Calculated properties

ScNb2Al (P4/mmm), Mg substituting for Sc, 1 in 8 by r2SCAN => density of states within about 0.4 eV of the Fermi level 0.791 states/eV per atom
CdHgSSe (P3m1) by HSE06 => computed widest gap near the Fermi level 0.695 eV, computed gap between filled and empty levels 0.695 eV
Mg6La2Si3 (P31m), neutral Si vacancy, 66-atom cell, from the pure elements by r2SCAN+SOC (remark: doubtful: it includes the strain energy of another functional's geometry) => formation energy 2.1 eV
Ta2WMo5N8 (P3m1) by HSE06 => density of states within about 0.4 eV of the Fermi level 0.279 states/eV per atom
Sr3SiO (Imma) by optB88-vdW => computed gap between filled and empty levels 0.168 eV
MgCdTe2 (R3m), (11-20) surface, 9.2 Å film by r2SCAN+rVV10+SOC (remark: doubtful: it includes the strain energy of another functional's geometry) => surface energy 0.4 J/m2
BaIr2 (P4332) by HSE06 => density of states within about 0.4 eV of the Fermi level 0.510 states/eV per atom
AlCo7Si8 (P1), middle pair by r2SCAN+rVV10 (remark: doubtful: it includes the strain energy of another functional's geometry) => interaction energy of the pair (negative for attraction) 0.167 eV